First-principles data

PET-OMat-S (machine-learned potential) predicts that the (11-20) MgGeN2 surface (space group #160) (9.6-Å-thick slab) has a surface formation energy of 1.12 J/m2. When Ag (Fm-3m) is measured, the mean surface energy is 1.13 J/m² (solid-vapor). EAM (force field) gives the (0001) Ag surface (space group #166) (14.6-Å-thick slab) a surface formation energy of 0.90 J/m2. DFT-PBEsol predicts that the (11-20) BiNaS2 surface (space group #166) (6.0-Å-thick slab) has a surface formation energy of 0.69 J/m2. DFT-PBE gives the (10-10) CoSe surface (space group #194) (9.2-Å-thick slab) (remark: doubtful: it includes the strain energy of another functional's geometry) a surface formation energy of 0.53 J/m2. MACE-MPA-0 (machine-learned potential) predicts that the (11-20) VTl2CS surface (space group #187) (5.2-Å-thick slab) has a surface formation energy of 0.55 J/m2. DFT-PBEsol predicts that the (11-20) AlInAsSb surface (space group #156) (10.8-Å-thick slab) has a surface formation energy of 0.52 J/m2. RPBE predicts that the (10-10) CuCo surface (space group #164) (6.5-Å-thick slab) (remark: doubtful: it includes the strain energy of another functional's geometry) has a surface formation energy of 1.92 J/m2. DFT-PBE gives the (10-10) surface of Na3Cl2I (space group P-3m1) (11.0 Å film) a surface formation energy of 0.34 J/m2. DFT-PBEsol predicts that the (001) orthorhombic NiGe surface (11.5-Å-thick slab) has a surface formation energy of 1.69 J/m2. AM05 gives the (100) VTiO4 surface (space group #65) (9.8-Å-thick slab) (remark: doubtful: it includes the strain energy of another functional's geometry) a surface formation energy of 0.72 J/m2. PET-OMat-S (machine-learned potential) gives the (100) surface of TaMnSi4 (space group C2/m) (15.6 Å film) a surface formation energy of 1.35 J/m2. DFT-r2SCAN gives the (10-10) Ti2HfC3 surface (space group #164) (8.2-Å-thick slab) (remark: doubtful: it includes the strain energy of another functional's geometry) a surface formation energy of 4.29 J/m2.